{"formula": "rhombohedral Al6GaN7", "sg": "No. 160", "xc": "PBEsol", "mean electron effective mass [m_e]": 0.38}
{"formula": "calcite-type SrCO3", "sg": "R-3c", "xc": "r2SCAN", "lattice constant a [Å]": 5.221, "lattice constant c [Å]": 18.39, "density [g/cm³]": 3.389, "mean distance to the nearest neighbour [Å]": 1.538, "shortest distance from C to its first shell of neighbours [Å]": 1.292, "longest distance from C to its first shell of neighbours [Å]": 1.292, "measured": "SrCO3 (strontianite, Pnma): density = 3.7 g/cm³ (298 K)"}
{"formula": "Cd2AsI", "sg": "R-3m", "xc": "PET-MAD-S 1.6 (machine-learned potential)", "remark": "without LO-TO splitting", "highest zone-center phonon frequency [cm-1]": 138}
{"formula": "tetragonal strontium magnesium tungstate", "case": "biaxially strained by -3% in the (001) plane", "xc": "revPBE+SOC", "volume [Å³/atom]": 13}
{"formula": "orthorhombic VNbN2", "sg": "No. 25", "xc": "LDA", "density of states within about 0.2 eV of the Fermi level [states/eV per atom]": 0.141}
{"formula": "rock-salt hafnium monoboride", "sg": "No. 225", "xc": "SevenNet-l3i5 (machine-learned potential)", "volume [Å³/atom]": 14}
{"formula": "cubic PbPtSi", "sg": "No. 216", "xc": "PBEsol", "lowest optical phonon at the zone centre (negative if imaginary) [cm⁻¹]": 133.1}
{"formula": "cubic PtCo", "sg": "No. 221", "xc": "PBEsol", "remark": "doubtful: the cell is unstable against strain in DFT", "elastic constant C11 [GPa]": 132.4, "elastic constant C12 [GPa]": 294.9, "elastic constant C44 [GPa]": 144.3}